Calculations on the (10-10) surface of CaLa4Si3O13 (P63) (ending in O over O and SiO) with DFT (r2SCAN) yield a surface energy per unit area of 1.60 J/m².

Calculations on the B2 barium selenide (211) surface (BaSe termination above BaSe) with r²SCAN+rVV10 yield a surface energy per unit area of 0.59 J/m².

With DFT (r2SCAN), we obtain for the aluminum tetraoxycarbide (010) surface (Cmc2_1) (O (out of CO) termination above C (out of CO) and 2 Al) a surface energy per unit area of 1.47 J/m².

With r²SCAN+rVV10, we obtain for the TlCl2 (112) surface (I4_1/a) (Cl termination above 2 Cl) a surface energy per unit area of 0.19 J/m².

Calculations on the WBi6O12 (14-50) surface (R-3) (2 Bi (out of Bi6WO4) termination above 2 O, 2 O, Bi4WO4 (out of Bi6WO4) and 2 O) with DFT (r2SCAN) yield a surface energy per unit area of 0.30 J/m².

Calculations on the hafnium trisulfide (170) surface (Cmcm) (S termination above S, Hf, S, S, S, S, Hf, S and Hf) with r²SCAN+rVV10 yield a surface energy per unit area of 0.32 J/m².

With DFT (r2SCAN), we obtain for the NbO-type tungsten mononitride (110) surface (half a layer of W2N2 termination above WN) a surface energy per unit area of 2.46 J/m².

Calculations on the (10-11) surface of Co3GaGe2 (P6/mmm) (ending in half a plane of CoGa over Ge) with DFT (r2SCAN) yield a surface energy per unit area of 1.82 J/m².

With DFT (r2SCAN), we obtain for the C14 Cr2Ti (0001) surface (P6_3/mmc) (half a layer of Cr termination above Ti) a surface energy per unit area of 3.36 J/m².

With DFT (r2SCAN), we obtain for the In2ZrSc (100) surface (P4/mmm) (half a layer of In termination above ScZr) a surface energy per unit area of 1.41 J/m².

With DFT (r2SCAN), we obtain for the Ca4GeN4 (010) surface (P-1) (Ca termination above Ca and N) (remark: The ionisation energy lies outside the usual range, so it may be wrong) a surface energy per unit area of 1.05 J/m².

Calculations on the (11-20) surface of CdZnSeS (R3m) (ending in CdZnSeS over CdZnSeS) with DFT (r2SCAN) yield a surface energy per unit area of 0.27 J/m².

With r²SCAN+U, we obtain for the CoBa3Sb2O9 (0001) surface (P6_3/mmc) (half a layer of Co termination above BaO3) a surface energy per unit area of 0.98 J/m².

Calculations on the mullite-type Fe4Bi2O9 (100) surface (Bi termination above FeO) with r²SCAN+U yield a surface energy per unit area of 0.86 J/m².

Calculations on the OsSm2LiO6 (010) surface (P2_1/c) (O termination above O) with DFT (r2SCAN) yield a surface energy per unit area of 1.42 J/m².

Calculations on the OsNd2NaO6 (001) surface (P2_1/c) (half a layer of Nd termination above O, O, O, NaOs, O, O, O, 2 Nd and O) with DFT (r2SCAN) yield a surface energy per unit area of 1.73 J/m².

With DFT (r2SCAN), we obtain for the Nb2La3N5Se2 (103) surface (I4/mmm) (half a layer of La termination above Se) a surface energy per unit area of 1.24 J/m².

With r²SCAN+rVV10, we obtain for the double perovskite LuLiCs2Cl6 (110) surface (half a layer of Cl termination above Cs2LiLuCl2) a surface energy per unit area of 0.32 J/m².

With DFT (r2SCAN), we obtain for the (101) surface of Zr5Al3 (I4/mcm) (ending in Zr over Al) a surface energy per unit area of 1.79 J/m².

With DFT (r2SCAN), we obtain for the (001) surface of MoSi (P4/nmm) (ending in Si over Mo) a surface energy per unit area of 2.27 J/m².

With r²SCAN+rVV10, we obtain for the Bi2Sr2Ba2O (100) surface (I4/mmm) (Bi2Sr2Ba2O termination above Bi2Sr2Ba2O) a surface energy per unit area of 0.92 J/m².

With DFT (r2SCAN), we obtain for the (0001) surface of CaAs2O6 (P-31m) (ending in half a plane of Ca over 3 O) a surface energy per unit area of 1.20 J/m².

Calculations on the zinc silicon nitride (110) surface (I-42d) (N termination above ZnSi) with DFT (r2SCAN) yield a surface energy per unit area of 2.32 J/m².

Calculations on the SnBa3P3 (010) surface (P2_1/c) (Sn termination above P) with r²SCAN+rVV10 yield a surface energy per unit area of 0.68 J/m².

Calculations on the ideal beta-cristobalite silicon dioxide (100) surface (half a layer of O termination above Si) with DFT (r2SCAN) yield a surface energy per unit area of 1.94 J/m². In the lab, SiO2 (amorphous) shows a mean surface energy of 0.27 J/m² (surface enthalpy).

With r²SCAN+U, we obtain for the (010) surface of Sr(VO)2(PO4)2 (Fdd2) (ending in V over 2 O) a surface energy per unit area of 0.97 J/m².

Calculations on the CuLaO2 (10-12) surface (P6_3/mmc) (half a layer of O termination above half a layer of O and CuO) with DFT (r2SCAN) yield a surface energy per unit area of 0.86 J/m².

Calculations on the InNi2Y2 (110) surface (Cmmm) (Y termination above Ni) with DFT (r2SCAN) yield a surface energy per unit area of 1.49 J/m².

With DFT (r2SCAN), we obtain for the IrCrSc2O8 (010) surface (Cmmm) (2 O termination above Sc2CrIrO4) a surface energy per unit area of 0.65 J/m².

Calculations on the Sc3P (010) surface (Pnma) (Sc termination above ScP) with DFT (r2SCAN) yield a surface energy per unit area of 1.57 J/m².

Calculations on the (10-11) surface of LaZnAsO (R-3m) (ending in Zn over As and O) with DFT (r2SCAN) yield a surface energy per unit area of 0.92 J/m².

With DFT (r2SCAN), we obtain for the scheelite lutetium niobate (101) surface (O termination above Lu) a surface energy per unit area of 1.25 J/m².